Simulation summary

compound; space group; system; method; net magnetic moment μ [μ_B/atom]
Ni2SnU2(100) surface; P4/mbm; 10.0 Å slab; BEEF-vdW; 0.50